Simulation summary

Calculations on GaMnInF6 [P312, No. 149] with DFT-LDA yield an enthalpy of formation of -2.4 eV atom⁻¹.